* TiWRe(010) surface in Cmcm, #63: r2SCAN electron work function 4.82 eV
* Nb5Ge3(112) surface in I4/mcm, #140: r2SCAN electron work function 3.77 eV
* CoNiGa2 in P4/mmm, (102) surface: r2SCAN electron work function 4.71 eV
* Y2Ir3Si(11-23) surface in R-3m, #166: r2SCAN electron work function 3.76 eV
* Pd2InGa in P63/mmc, (10-16) surface: r2SCAN electron work function 4.37 eV
* YCrO4(310) surface in I41/amd, #141: r2SCAN electron work function 5.20 eV
* TaAl in Cmmm, (110) surface: r2SCAN electron work function 3.78 eV
* ZrFe3Ge2(10-13) surface in P63/mmc, #194: r2SCAN electron work function 4.50 eV
* Th2Zn2Te(01-15) surface in R-3m, #166: r2SCAN+rVV10 electron work function 3.55 eV
* Hf4MoIr3(114) surface in I4/mmm, #139: r2SCAN electron work function 4.37 eV
* Ho5CuS4 in C2/m, (31-1) surface: r2SCAN electron work function 2.78 eV
* NaCa2OsO6 in P21/c, (10-2) surface: r2SCAN electron work function 3.36 eV